First-principles data

Q: What does vdW-DF-C09 give for a neutral native H interstitial (Hᵢ) in HCrO₂ (Cc, no. 9) (periodic cell with 32 atoms) (remark: doubtful)?
A: The net spin magnetization integrated over the cell is 0.392 Bohr magnetons and the maximum spin magnetic moment on a single atom is 2.916 Bohr magnetons.

Q: What does OFR2 give for a neutral O vacancy (site 1 of 2) in Ti2VO6 (P42/mnm) (36-atom cell)?
A: The net spin magnetization integrated over the cell is 6 Bohr magnetons and the maximum spin magnetic moment on a single atom is 1.328 Bohr magnetons.

Task: estimate the BEEF-vdW result for Mg2Ac4Ni2O11N (Pm) (close pair) (remark: doubtful: the moment doesn't fit the electron count, so bands are partly filled on this k-mesh).
Answer: net spin magnetization integrated over the cell 1.878 Bohr magnetons and maximum spin magnetic moment on a single atom 0.598 Bohr magnetons

Q: What does SOGGA give for a neutral Sb-on-In antisite (next to 4 Sb) in In3Al3PSb5 (P3m1) (36-atom cell) (remark: doubtful)?
A: The net spin magnetization integrated over the cell is 0.107 Bohr magnetons and the maximum spin magnetic moment on a single atom is 0.017 Bohr magnetons.